When an O atom (bonded to 3 Zn; 3.63 Å from the defect) at interstitial H (charge -1; as a hydroxyl; nearest metals Zn at 2.4 Å, Zn at 2.5 Å, Zn at 2.6 Å, Zn at 2.6 Å and Zn at 2.8 Å) in amorphous Ga-Zn oxide (Ga:Zn = 1:5) is calculated with DFT-r2SCAN (remark: not checked against measurements; a learned potential made the glass; it may ionize in a larger cell; metals trap two of the electrons, and in HSE06 such forms are almost never as stable as charge +1; includes a lasting rearrangement of the glass; without the cell's charged background, about 0.2 eV higher per unit of positive charge; with the core hole its sign may differ), the O 1s BE shift (initial state only) vs. mean O BE of the defect-free film is -0.74 eV and the O 1s binding energy shift without final-state effects, relative to the same atom in the absence of the defect is -0.26 eV.

We ran DFT-r2SCAN on an O atom (bonded to 2 In and 1 Ga; 2.75 Å from the defect) at an O vacancy with one H 2.0 Å away (charge -1; as H on metal; the missing O was bonded to 3 In and 1 Ga; the metals nearest to the vacant site are Ga at 1.8 Å, In at 1.8 Å, In at 2.2 Å, In at 2.4 Å and Ga at 3.8 Å) in amorphous phase of In-Ga-Zn-O with 3:2:1 cation stoichiometry (remark: not checked against measurements; a learned potential made the glass; it may ionize in a larger cell; metals trap two of the electrons, and in HSE06 such forms are almost never as stable as charge +1; without the cell's charged background, about 0.2 eV higher per unit of positive charge; with the core hole its sign may differ) and found that its O 1s BE shift (initial state only) vs. mean O BE of the defect-free film is -0.57 eV and its O 1s binding energy shift without final-state effects, relative to the same atom in the absence of the defect is -0.28 eV.